Calculated properties

According to r2SCAN+D3(BJ), trigonal Se (P3$_1$21) has a structural energy difference relative to the P3221 form of 0.00 meV atom⁻¹.